crystal	system	theory	remark	segregation energy from its most stable site in bulk Mo (negative if bound) [eV]
Re diffusion along the Σ5 (210)[001] symmetric tilt grain boundary in bcc Mo	-	r2SCAN	this method missed its lab check; may depend on the cell's width	-0.30
N transport along the coincidence interface of Mo(110) with TaN(0001) of WC type, Ta-terminated	matched at 15:14 surface cells, rotated by 0.4°, TaN strained by 1.4% and -0.7%	RPBE	the same calculation in r2SCAN missed its lab check; an idealized interface	-2.13